Calculated properties

At the r2SCAN+rVV10 level, PdAlTe2 (P-3m1) shows an E_exf of 15.7 meV Å⁻².
At the r2SCAN level, a (110) slab of Li3N (Pm-3n) shows an E_vac − E_VBM of 2.5 eV.
According to r2SCAN+U, MgCo2O4 (P4122) has a magnetization M of 0.0 μB/atom.
At the r2SCAN level, an isolated Sc impurity in ScCo7Ga16 (C2/m) (remark: with the Sc on Ga) shows a solution energy E_sol of the solute of -0.32 eV, a dopant solution energy at the solubility limit of 1.42 eV and a dopant relaxation volume of -0.5 Å³.
At the r2SCAN level, a neutral V(N) center in Sc5Zr5N4 (P-3m1) (at the N-rich extreme) shows a ΔEf of 4.6 eV.
According to r2SCAN, Sr3La5Mn4Ta4O24 (P1) has a volumetric mass density of 7.17 g/cm^3, an energy relative to the most stable decomposition products of 28 meV per atom and an atomisation energy per atom of 6.62 eV/atom.
At the r2SCAN level, Na2LiSi3B3 (P63/mcm) (face: (0 0 1)) shows a {0001} Wulff area fraction of 40 %.
According to r2SCAN+rVV10, CsY21Ni14Si14Cl14 (P-3) has a magnetization M of 0.0 μB/atom.